Calculated properties

CoPt<sub>4</sub> (I4/m, #87), (1 1 0) surface, d<sub>slab</sub> = 12.9 Å / HSE06 / density of states within about 0.2 eV of the Fermi energy 0.391 states/eV per atom / spin polarization near E<sub>F</sub> -18.05 % / max. atomic spin moment m<sub>s</sub> 2.526 μ_B
delta-Pd<sub>2</sub>Al<sub>3</sub>, (11-20) surface, d<sub>slab</sub> = 6.3 Å / optB88-vdW (remark: doubtful: the k-mesh, or the interpolation on it, may be too coarse) / density of states within about 0.2 eV of the Fermi energy 0.471 states/eV per atom
BaYBi (I4/mmm, #139), (1 0 0) surface, d<sub>slab</sub> = 9.8 Å / PBEsol / density of states within about 0.2 eV of the Fermi energy 1.257 states/eV per atom
Ru<sub>3</sub>Co (P6<sub>3</sub>/mmc, #194), (10-10) surface, d<sub>slab</sub> = 9.1 Å / PBEsol+SOC / density of states within about 0.2 eV of the Fermi energy 1.456 states/eV per atom / max. atomic spin moment m<sub>s</sub> 0.922 μ_B / maximum on-site orbital magnetic moment (absolute value) 0.055 μ_B